Computed values

Within HSEsol, a two-dimensional crystal of ordered GeSe0.75Te0.25 is found to have a calculated smallest direct gap of 1.112 eV and a hole mass (harmonic mean over directions) of 0.099 m_e.
Within r2SCAN, SnCdSTe (space group No. 119) is found to have a volume of 26.3 Å³/atom.
NaScAg2Cl6 (space group R3) (at 6 GPa) was studied in LDA (remark: doubtful), where its mean electron effective mass equals 2.34 m_e.
Pb4Ni3Pt2 (space group No. 156) was studied in HSE06, where its formation energy equals -0.12 eV/atom.
Within HSE06, Al4AgNi2 (space group No. 160) is found to have a calculated band gap of 0.00 eV.
Co8Ir (space group No. 139) (pressurized to 4 GPa) was studied in r2SCAN, where its net magnetic moment equals 1.76 μB/atom.
Within PBEsol, RbKMg2BiSb (space group Amm2) is found to have a mean electron effective mass of 0.10 m_e.
Within PBEsol, SnInMgSb (space group No. 99) (with the lattice vectors of MgInSnBi) is found to have a calculated band gap of 0.00 eV.
Within HSE06, Y2AsTe (space group R-3m) is found to have a lowest optical phonon at the zone centre (negative if imaginary) of 121.0 cm⁻¹.
ordered RbZn1.5Cd2.5PAs2 (space group No. 42) was studied in HSE06, where its calculated smallest direct gap equals 0.912 eV.
Within WC, IrTi (space group No. 51) (remark: doubtful) is found to have an extinction coefficient at 589 nm of 3.625.
Within r2SCAN, Sb4Ta2O11 (space group P-1) (+1.5% biaxial strain in the (001) plane) (remark: doubtful: a label or description may not fit the structure that was computed) is found to have a longest distance from Sb to its first shell of neighbours of 2.725 Å.